Calculated properties

HSE06+D3(BJ) gives HfO3 in Cmcm a calculated E_gap of 5.21 eV.
hybrid DFT (HSE06) gives Ti3Te in Pm-3n (+2% uniaxial strain along [001]) a calculated E_gap of 0.00 eV.
hybrid DFT (HSE06) gives In3GeBi in P2_1/m (lattice fixed to that of In3SnBi) a calculated E_gap of 0.00 eV.
DFT (r2SCAN) gives LaAuO3 in Ama2 (lattice fixed to that of LaCuO3) a calculated E_gap of 2.40 eV.
hybrid DFT (HSE06) predicts that Y2SSe2 in C2/m has a calculated E_gap of 2.23 eV.
DFT (PBEsol) predicts that ordered GeSe0.25Te0.75 in Pm (at a pressure of 6 GPa) has a calculated E_gap of 0.00 eV.
DFT (r2SCAN) predicts that ordered Si0.125Ge0.875 in P-4m2 (+3% [001] uniaxial strain, lateral dimensions fixed) has a calculated E_gap of 0.28 eV.
rVV10 predicts that RuF2Cl2 in Cmmm (remark: not the ground state) has a calculated E_gap of 0.42 eV.
DFT (PBEsol) gives AgAuCu4 in C2/m (-1.5% [010] uniaxial strain, lateral dimensions fixed) a calculated E_gap of 0.00 eV.
HSEsol gives HfTiS2Se2 in P2/m a calculated E_gap of 0.61 eV.
DFT (PBEsol) gives K2Sb2SSe3 in P1 (at a pressure of 2 GPa) a calculated E_gap of 0.71 eV.
hybrid DFT (HSE06) predicts that alpha′-Ag3In (uniaxially strained by +3.6% along [111]) has a calculated E_gap of 0.00 eV.
PBEsol+DMFT gives V5Ru4Pt in P4/mmm a calculated E_gap of 0.00 eV.
hybrid DFT (HSE06) gives CuFeCoSnGe in Pmma (ferromagnetic alignment) a calculated E_gap of 0.00 eV.
TASK predicts that Nb3SnS5Se3 in P3m1 (at a pressure of 1 GPa) has a calculated E_gap of 0.00 eV.
M06-SX gives TaSi3C4 in Amm2 (at 6 GPa) a calculated E_gap of 0.00 eV.